DFT results

| compound | symmetry | system | method | remark | result | expt. |
|---|---|---|---|---|---|---|
| GaIn3S2Te4 | #1 | - | r2SCAN | - | direction-averaged optical dielectric constant 7.165; long-wavelength index of refraction (isotropic average) 2.677 | - |
| AuFRaSe | #129 | - | EV93 | doubtful | direction-averaged optical dielectric constant 6.859; long-wavelength index of refraction (isotropic average) 2.619 | - |
| AsPRh2Ti2 | #115 | on the lattice of Zr2Rh2AsP | HLE16 | doubtful | direction-averaged optical dielectric constant 22.57; long-wavelength index of refraction (isotropic average) 4.751 | - |
| CdP8Zn3 | #1 | - | r2SCAN | - | direction-averaged optical dielectric constant 8.956; long-wavelength index of refraction (isotropic average) 2.993 | - |
| Ba2MgB2O6 | R-3m | - | r2SCAN | - | direction-averaged optical dielectric constant 3.275; long-wavelength index of refraction (isotropic average) 1.810; birefringence (ne − no) -0.117 | - |
| Al3Ga5O20Si4 | #1 | - | PBEsol | doubtful: the cell isn't fully relaxed | direction-averaged optical dielectric constant 3.109; long-wavelength index of refraction (isotropic average) 1.763 | - |
| GeMgO2S2Zn2 | #25 | - | PBEsol | - | direction-averaged optical dielectric constant 5.052; long-wavelength index of refraction (isotropic average) 2.248 | - |
| Li4CuNBrCl | Imm2 | -0.5% biaxial strain in the (010) plane | r²SCAN+D4 | - | direction-averaged optical dielectric constant 4.109; long-wavelength index of refraction (isotropic average) 2.027 | - |
| NaBi2TaO6 | R3 | -3% biaxial strain in the (10-10) plane | r²SCAN+D3(BJ)-ATM | - | direction-averaged optical dielectric constant 5.131; long-wavelength index of refraction (isotropic average) 2.265 | - |
| Ba2LaNbO6 | #12 | - | r²SCAN+D3(BJ)-ATM | - | direction-averaged optical dielectric constant 4.494; long-wavelength index of refraction (isotropic average) 2.120 | - |
| Bi2S2Se | #71 | - | PBEsol | doubtful | direction-averaged optical dielectric constant 17.29; long-wavelength index of refraction (isotropic average) 4.159 | - |
| Ba3GeOS4 | #160 | - | r²SCAN+D3(BJ) | - | direction-averaged optical dielectric constant 4.338; long-wavelength index of refraction (isotropic average) 2.083; birefringence (ne − no) -0.161 | - |
| Fr3ScF6 | I4/m | - | r²SCAN+D3(BJ) | - | direction-averaged optical dielectric constant 2.367; long-wavelength index of refraction (isotropic average) 1.538; birefringence (ne − no) 0.008 | - |
| Mg3ZnTe4 | P-43m | - | HLE16 | - | direction-averaged optical dielectric constant 4.752; long-wavelength index of refraction (isotropic average) 2.180; birefringence (ne − no) 0.000 | - |
| Ba2Li2S5Zr | #12 | +1% biaxial strain in the (001) plane | r2SCAN | - | direction-averaged optical dielectric constant 5.339; long-wavelength index of refraction (isotropic average) 2.311 | - |
| As2CaSn | #122 | - | r2SCAN | doubtful | direction-averaged optical dielectric constant 9.201; long-wavelength index of refraction (isotropic average) 3.033 | - |
| Ag2S2Sr | #164 | - | PBEsol | doubtful | direction-averaged optical dielectric constant 7.790; average lattice thermal conductivity at room temperature 0.852 W/m-K; in-plane (⊥ c) lattice thermal conductivity at room temperature 0.900 W/m-K; lattice thermal conductivity κL along c at room temperature 0.756 W/m-K; average lattice thermal conductivity of the isotopically pure crystal at room temperature 0.854 W/m-K; long-wavelength index of refraction (isotropic average) 2.791 | - |
| wurtzite CdS | - | - | PBEsol | doubtful | direction-averaged optical dielectric constant 6.259; long-wavelength index of refraction (isotropic average) 2.502 | electronic permittivity 5.3 (hexagonal, 298 K), refractive index 2.506 (greenockite, at 589 nm, anisotropic crystal) |
| SrCaAuP | F-43m | - | PBEsol | doubtful | direction-averaged optical dielectric constant 28.30; long-wavelength index of refraction (isotropic average) 5.320 | - |
| Ba2BeN2 | I4/mmm | +1.5% uniaxial strain along [100] | PBEsol+D3(BJ) | doubtful | direction-averaged optical dielectric constant 6.838; long-wavelength index of refraction (isotropic average) 2.615 | - |
| PRbSSe2 | #71 | - | PBEsol | doubtful | direction-averaged optical dielectric constant 5.170; long-wavelength index of refraction (isotropic average) 2.274 | - |
| AgAl2LiTe4 | #121 | - | PBEsol | doubtful | direction-averaged optical dielectric constant 7.518; long-wavelength index of refraction (isotropic average) 2.742 | - |
| Ca2CdZnSe4 | R3m | - | r²SCAN+D4 | - | direction-averaged optical dielectric constant 5.011; long-wavelength index of refraction (isotropic average) 2.239 | - |
| Br2Cl4Cs2Te | #139 | - | r2SCAN | - | direction-averaged optical dielectric constant 3.318; long-wavelength index of refraction (isotropic average) 1.822; birefringence (ne − no) 0.091 | - |
| ilmenite-type MgSnO3 | R-3 | - | r²SCAN+D3(BJ) | - | direction-averaged optical dielectric constant 3.557; long-wavelength index of refraction (isotropic average) 1.886; birefringence (ne − no) -0.088 | - |
| GeK2MgS4 | #121 | - | r2SCAN | - | direction-averaged optical dielectric constant 4.010; long-wavelength index of refraction (isotropic average) 2.002; birefringence (ne − no) 0.122 | - |
| BeSiP2 | I-42d | - | r2SCAN | - | direction-averaged optical dielectric constant 8.680; long-wavelength index of refraction (isotropic average) 2.946 | - |
| Ag2BaS2SeSr | #8 | at 2 GPa | PBEsol | doubtful | direction-averaged optical dielectric constant 7.656; long-wavelength index of refraction (isotropic average) 2.767 | - |
| RaCaSeTe | R3m | - | PBEsol | - | direction-averaged optical dielectric constant 6.242; long-wavelength index of refraction (isotropic average) 2.498; birefringence (ne − no) 0.036 | - |
| Sr3Al2As4 | C2/c | +1.5% biaxial strain in the (100) plane | r²SCAN+D3(BJ) | - | direction-averaged optical dielectric constant 7.970; long-wavelength index of refraction (isotropic average) 2.823 | - |
| Ag2Pb2Se3 | #12 | - | r2SCAN | doubtful | direction-averaged optical dielectric constant 12.62; long-wavelength index of refraction (isotropic average) 3.552 | - |
| GaLiSe2 | #122 | - | PBEsol | - | direction-averaged optical dielectric constant 5.999; long-wavelength index of refraction (isotropic average) 2.449; birefringence (ne − no) 0.097 | - |